{"compound": "monoclinic AuAgBa₂Sb₂", "space_group": "Pc, #7", "system": "+0.5% uniaxial strain along [100]", "method": "PBEsol", "lowest optical phonon frequency at Γ (imaginary shown as negative) [1/cm]": 43.39}
{"compound": "cubic FeBaO₃", "space_group": "Pm3̄m, #221", "system": "at 1.5 GPa", "method": "PBEsol", "lowest optical phonon frequency at Γ (imaginary shown as negative) [1/cm]": 176.8}
{"compound": "monoclinic RhYLi₂O₄", "space_group": "P2/m, #10", "method": "PBEsol", "remark": "doubtful", "lowest optical phonon frequency at Γ (imaginary shown as negative) [1/cm]": -45.21, "average ε∞": 5.679, "n∞ (orientational average)": 2.383}
{"compound": "orthorhombic TaCa₂CsO₅", "space_group": "Immm, #71", "system": "on the lattice of RbCa2TaO5", "method": "r2SCAN", "lowest optical phonon frequency at Γ (imaginary shown as negative) [1/cm]": 90.40, "average ε∞": 3.944, "n∞ (orientational average)": 1.986}
{"compound": "tetragonal SnAg₂MgS₄", "space_group": "P4̄2m, #111", "method": "HSE06", "lowest optical phonon frequency at Γ (imaginary shown as negative) [1/cm]": 35.00}
{"compound": "cubic SbRh₃", "space_group": "Pm3̄m, #221", "system": "+2.4% biaxial strain in the (001) plane", "method": "r2SCAN", "lowest optical phonon frequency at Γ (imaginary shown as negative) [1/cm]": 95.52}
{"compound": "monoclinic Cd₄BeSe₂Te₃", "space_group": "Cm, #8", "method": "HSE06", "lowest optical phonon frequency at Γ (imaginary shown as negative) [1/cm]": 33.16}
{"compound": "NaHf2N3", "space_group": "P-3m1", "system": "+0.5% biaxial strain in the (0001) plane", "method": "BLYP", "lowest optical phonon frequency at Γ (imaginary shown as negative) [1/cm]": 58.25}